Calculated properties

crystal & symmetry & theory & photon-energy span of the optically clear window above the lowest-lying plasmon mode [eV] & width of the hyperbolic energy window [eV] & C* value in CIELAB colour space & L* & a* & colour coordinate b* \\
\hline
rhombohedral ZnCuS2 & No. 160 & r²SCAN & 0.00 & 0.68 & 9 & 49 & -1 & -9 \\
rhombohedral SnBi2PbBa4O12 & No. 148 & r²SCAN & 0.30 & 0.00 & 3 & 42 & 0.00 & 3 \\
trigonal Ir2ScO6 & No. 162 & r²SCAN & 0.66 & 0.00 & 12 & 46 & -5 & -11 \\
Al15Si3P11 & Pmm2 & r²SCAN & 1.06 & 0.50 & 5 & 62 & 1 & -5 \\
tetragonal Zn3Cu2Li19Si8 & No. 81 & r²SCAN & 0.50 & 0.00 & 32 & 51 & -8 & -31 \\
trigonal ZrHfCaN3 & No. 164 & r²SCAN & 0.00 & 0.20 & 25 & 44 & 23 & -8 \\
cubic Au4NaRb & No. 216 & r²SCAN & 0.00 & 0.00 & 29 & 78 & 22 & 19 \\
orthorhombic Ti3O4F & No. 71 & r²SCAN & 2.11 & 0.79 & 20 & 76 & -2 & 19 \\
tetragonal Th2ScO2S3 & No. 139 & r²SCAN & 0.00 & 0.59 & 6 & 48 & -3 & -6 \\
Ba2NiO4 & I4/mmm & r²SCAN & 0.00 & 0.23 & 22 & 56 & 15 & 16 \\
monoclinic Hf2LuCaN4 & No. 10 & r²SCAN & 0.95 & 0.00 & 30 & 32 & 3 & -30 \\